First-principles data

Crystal & Case & Theory & Remark & Result \\
\hline
α-cristobalite SiO2(101) with 4.9 single silanols per nm² & reaction O-Si(NCO)3* + NH3 → O-Si(NCO)2(NH2)* + HNCO (co-reactant's ligand exchange; following O-H* + Si(NCO)4 → O-Si(NCO)3* + HNCO; the grafted Si is bonded to one O of the surface), 1.63 nm² cell & transition-state theory on RPBE//r2SCAN+rVV10 & r2SCAN+rVV10 missed its lab check on barriers; other bonds change too; the reference surface relaxed to a lower form & log10 of the rate of crossing the barrier in s⁻¹ (from the gas at 1 Torr, per free site, 100 °C) -11.8; log10 of the rate of crossing the barrier in s⁻¹ (from the gas at 1 Torr, per free site, 200 °C) -9.0; log10 of the rate of crossing the barrier in s⁻¹ (from the gas at 1 Torr, per free site, 300 °C) -7.1; log10 of the rate of crossing the barrier in s⁻¹ (from the gas at 1 Torr, per free site, 400 °C) -5.8 \\
bare anatase TiO$_{2}$(101) & ligand transfer O* + MoF6 → O-MoF5* + F*, which hands F to a top Ti atom (originally bonded to 5 O), periodic surface cell, 1.55 nm² in area & transition-state theory on HSE06-D3(BJ)//r2SCAN+rVV10 & not checked against measurements; a barrierless path may exist; a lower path may exist & log10 of the rate of crossing the barrier in s⁻¹ (from the gas at 1 Torr, per free site, 250 °C) 4.1; log10 of the rate of crossing the barrier in s⁻¹ (from the gas at 1 Torr, per free site, 350 °C) 3.7; log10 of the rate constant of crossing the barrier in s⁻¹ (from the adsorbed state, 150 °C) 9.3; log10 of the rate constant of crossing the barrier in s⁻¹ (from the adsorbed state, 250 °C) 9.9; log10 of the rate constant of crossing the barrier in s⁻¹ (from the adsorbed state, 350 °C) 10.2 \\
Ge(100)-(2×1) with 0.5 ML OH and 0.5 ML H, one of each per dimer, every OH on the same side of the dimer row & reaction O-H* + SiH2Cl2 → O-SiH2Cl* + HCl (first ligand exchange), slab model with a 1.28 nm² lateral cell & transition-state theory on rev-vdW-DF2//r2SCAN+rVV10 & r2SCAN+rVV10 missed its lab check on barriers & log10 of the rate of crossing the barrier in s⁻¹ (from the gas at 1 Torr, per free site, 100 °C) 3.2; log10 of the rate of crossing the barrier in s⁻¹ (from the gas at 1 Torr, per free site, 200 °C) 2.6; log10 of the rate of crossing the barrier in s⁻¹ (from the gas at 1 Torr, per free site, 300 °C) 2.3; log10 of the rate of crossing the barrier in s⁻¹ (from the gas at 1 Torr, per free site, 400 °C) 2.1; log10 of the rate constant of crossing the barrier in s⁻¹ (from the adsorbed state, 100 °C) 9.4; log10 of the rate constant of crossing the barrier in s⁻¹ (from the adsorbed state, 200 °C) 10.1 \\
H/Si(100)-(2×1) with H-Si-Si-H dimers & etch step H2O2(g) → H2O (near the surface, with no covalent bond to it) + O (on a further Si and a further Si), with the surface's Si-Si parted (the first reaction of H2O2 near the Si-Si dimer bond of (*Si)2(*SiH)SiH; biaxially strained by -2%), simulation box with 1.14 nm² in-plane area & transition-state theory on HSE06-D3(BJ)//r2SCAN+rVV10 & r2SCAN+rVV10 missed its lab check on barriers; another bond may react more easily & log10 of the rate of crossing the barrier in s⁻¹ (from the gas at 1 Torr, per free site, 25 °C) -14.1; log10 of the rate of crossing the barrier in s⁻¹ (from the gas at 1 Torr, per free site, 250 °C) -7.1; log10 of the rate of crossing the barrier in s⁻¹ (from the gas at 1 Torr, per free site, 600 °C) -3.2; log10 of the rate constant of crossing the barrier in s⁻¹ (from the adsorbed state, 25 °C) -7.4; log10 of the rate constant of crossing the barrier in s⁻¹ (from the adsorbed state, 250 °C) 0.6 \\
β-Si$_{3}$N$_{4}$(0001) with 6.0 × 10¹⁴ F/cm² and 6.0 × 10¹⁴ NH/cm² & etch step (*N)2(*NH)SiF + COF2(g) → (*N)2SiF2 + *NH(COF) (COF2 breaking the Si-N back bond (to *NH)), simulation box with 1.50 nm² in-plane area & transition-state theory on HSE06-D3(BJ)//r2SCAN+rVV10 & r2SCAN+rVV10 missed its lab check on barriers & log10 of the rate of crossing the barrier in s⁻¹ (from the gas at 1 Torr, per free site, 25 °C) -43.5; log10 of the rate of crossing the barrier in s⁻¹ (from the gas at 1 Torr, per free site, 250 °C) -24.9; log10 of the rate of crossing the barrier in s⁻¹ (from the gas at 1 Torr, per free site, 600 °C) -14.9; log10 of the rate constant of crossing the barrier in s⁻¹ (from the adsorbed state, 25 °C) -37.1; log10 of the rate constant of crossing the barrier in s⁻¹ (from the adsorbed state, 250 °C) -16.8; log10 of the rate constant of crossing the barrier in s⁻¹ (from the adsorbed state, 600 °C) -6.1 \\
otherwise H-saturated Si(110) & reaction C2H2(g) → C2H2* (addition to dangling bonds; one C atom bonds to each site) at two top atoms that face each other across a trough (bare Ge and bare Ge), slab model with a 1.25 nm² lateral cell & transition-state theory on rev-vdW-DF2//r2SCAN+rVV10 & r2SCAN+rVV10 missed its lab check on barriers; a lower path may exist & log10 of the rate of crossing the barrier in s⁻¹ (from the gas at 1 Torr, per free site, 400 °C) 4.4; log10 of the rate of crossing the barrier in s⁻¹ (from the gas at 1 Torr, per free site, 600 °C) 4.4; log10 of the rate of crossing the barrier in s⁻¹ (from the gas at 1 Torr, per free site, 800 °C) 4.4; log10 of the rate of crossing the barrier in s⁻¹ (from the gas at 1 Torr, per free site, 1000 °C) 4.5 \\
otherwise unpassivated InP(110) surface & reaction AsH3(g) + Cl* → AsH2* + HCl(g) (exchange with a surface group; the molecule's H atom bonds to the surface group's Cl atom, and the rest of the molecule stays on the surface) at a surface In atom, H on an adjacent P, 1.47 nm² surface cell & transition-state theory on ωB97M-V//r2SCAN+rVV10 & not checked against measurements; the barrier may be largely the molecule's release from another site; the products lie above the transition state; the saddle may be that of another motion & log10 of the rate of crossing the barrier in s⁻¹ (from the gas at 1 Torr, per free site, 400 °C) -0.6; log10 of the rate of crossing the barrier in s⁻¹ (from the gas at 1 Torr, per free site, 550 °C) 0.1; log10 of the rate of crossing the barrier in s⁻¹ (from the gas at 1 Torr, per free site, 700 °C) 0.6; log10 of the rate constant of crossing the barrier in s⁻¹ (from the adsorbed state, 400 °C) 3.6; log10 of the rate constant of crossing the barrier in s⁻¹ (from the adsorbed state, 550 °C) 5.3; log10 of the rate constant of crossing the barrier in s⁻¹ (from the adsorbed state, 700 °C) 6.5 \\
($\bar{1}$11) surface of β-ZrF$_{4}$ & ligand transfer F* + B(CH3)3 → CH3* + BF(CH3)2, which hands CH3 to a top Zr atom (originally bonded to 6 F), periodic surface cell, 1.80 nm² in area & transition-state theory on r2SCAN+rVV10 & this method missed its lab check on barriers; a lower path may exist; the products lie above the transition state & log10 of the rate of crossing the barrier in s⁻¹ (from the gas at 1 Torr, per free site, 150 °C) -8.4; log10 of the rate of crossing the barrier in s⁻¹ (from the gas at 1 Torr, per free site, 250 °C) -6.9; log10 of the rate of crossing the barrier in s⁻¹ (from the gas at 1 Torr, per free site, 350 °C) -5.8; log10 of the rate constant of crossing the barrier in s⁻¹ (from the adsorbed state, 150 °C) -0.9; log10 of the rate constant of crossing the barrier in s⁻¹ (from the adsorbed state, 250 °C) 1.3; log10 of the rate constant of crossing the barrier in s⁻¹ (from the adsorbed state, 350 °C) 2.7 \\
AlN(10$\bar{1}$0) passivated with one NH$_{2}$ group per top-layer Al and one H atom per top-layer N & reaction N-AlMeCl* + H → N-AlCl* + CH4 (ligand's removal by a hydrogen atom; following N-H* + AlMe2Cl → N-AlMeCl* + CH4; the grafted Al is bonded to one N and one NH2 of the surface), simulation box cross-sectional area: 0.93 nm2 & transition-state theory on r2SCAN+rVV10 & not checked against measurements & log10 of the rate of crossing the barrier in s⁻¹ (from the gas at 1 Torr, per free site, 100 °C) -4.3; log10 of the rate of crossing the barrier in s⁻¹ (from the gas at 1 Torr, per free site, 200 °C) -2.2; log10 of the rate of crossing the barrier in s⁻¹ (from the gas at 1 Torr, per free site, 300 °C) -0.9; log10 of the rate of crossing the barrier in s⁻¹ (from the gas at 1 Torr, per free site, 400 °C) 0.1 \\
hydroxylated m-HfO$_{2}$($\bar{1}$11) with 2.3 terminal and 2.3 bridging OH groups per nm² & reaction Ni(CO)4 → Ni(CO)3* + CO (neutral ligand's displacement), slab model with a 1.31 nm² lateral cell & transition-state theory on RPBE//r2SCAN+rVV10 & not checked against measurements & log10 of the rate of crossing the barrier in s⁻¹ (from the gas at 1 Torr, per free site, 100 °C) -22.2; log10 of the rate of crossing the barrier in s⁻¹ (from the gas at 1 Torr, per free site, 200 °C) -17.3; log10 of the rate of crossing the barrier in s⁻¹ (from the gas at 1 Torr, per free site, 300 °C) -14.1; log10 of the rate of crossing the barrier in s⁻¹ (from the gas at 1 Torr, per free site, 400 °C) -11.8 \\
hydroxylated α-Al$_{2}$O$_{3}$ (0001) with a bridging OH density of 15.3 nm⁻² & reaction O-SiH2(NEt2)* + H2O → O-SiH2(OH)* + HNEt2 (co-reactant's ligand exchange; following O-H* + SiH2(NEt2)2 → O-SiH2(NEt2)* + HNEt2; the grafted Si is bonded to one O of the surface), simulation box cross-sectional area: 1.37 nm2 & transition-state theory on RPBE//r2SCAN+rVV10 & r2SCAN+rVV10 missed its lab check on barriers; a higher saddle may lie on the way & log10 of the rate of crossing the barrier in s⁻¹ (from the gas at 1 Torr, per free site, 100 °C) -18.8; log10 of the rate of crossing the barrier in s⁻¹ (from the gas at 1 Torr, per free site, 200 °C) -14.4; log10 of the rate of crossing the barrier in s⁻¹ (from the gas at 1 Torr, per free site, 300 °C) -11.5; log10 of the rate of crossing the barrier in s⁻¹ (from the gas at 1 Torr, per free site, 400 °C) -9.5; log10 of the rate constant of crossing the barrier in s⁻¹ (from the adsorbed state, 100 °C) -10.5 \\